Computed values

ωB97M-V//PBE0-D3(BJ) gives the gas-phase reaction LaI3 + H2O → LaI2(OH) + HI (remark: not checked against measurements; the saddle lies below the separated products; the reactants first form a complex; the barrier from the reactants' complex may be much higher) a HTS − ΣH(separated reactants) at 298 K, one step of -14.9 kJ/mol, a one-step free-energy barrier at T = 298 K and p = 1 bar, measured from the isolated reactants of 22 kJ/mol, a one-step free-energy barrier at T = 500 K and p = 1 bar, measured from the isolated reactants of 49 kJ/mol and a one-step free-energy barrier at T = 700 K and p = 1 bar, measured from the isolated reactants of 74 kJ/mol.